[DFT (r2SCAN)] amorphous InGaZnO4, In atom (with a share of the trapped electrons; neighbours O at 2.08, 2.10 and 2.36 Å; nearest metal Zn at 2.93 Å; 3.27 Å from the defect) at an O vacancy holding one H (charge -1; as H on metal; the missing O was bonded to 2 In, 1 Ga and 1 Zn; nearest metals Zn at 1.6 Å, Ga at 2.2 Å, In at 2.4 Å, Ga at 3.1 Å and In at 3.3 Å) (remark: such values missed their lab check, which had only other elements; a learned potential made the glass; metals trap two of the electrons, and in HSE06 such forms are almost never as stable as charge +1): quadrupole coupling C_Q of ¹¹⁵In = 464 MHz, field-gradient asymmetry η = 0.52